Calculated properties

crystal & space group & theory & volume per atom [A^3/atom] \\
\hline
Cd4Pt & Im-3m & PBEsol & 24 \\